formula, system, method, remark, E_opt(+1 → 0) above EV of 4H-SiC [eV], energy gained by relaxing the defect in charge state 0 from the geometry of charge state +1 [eV], E_opt(0 → +1) above EV of 4H-SiC [eV], energy gained by relaxing the defect in charge state +1 from the geometry of charge state 0 [eV], "total mass-weighted displacement, +1/0 [amu^½ Å]"
interstitial C near the interface of nitrided SiO2 on 4H-SiC(11-20), "0.1 Å into the amorphous SiO2 from interface 2, bonded to 1 H + 1 N + 1 Si at charge +2, bonded to 1 O + 2 Si at charge -2", HSE, one site in one model; the defect moves or rebonds away from this site; this method missed its lab check; includes rebonding, 1.39, 1.16, -0.21, 0.44, 1.6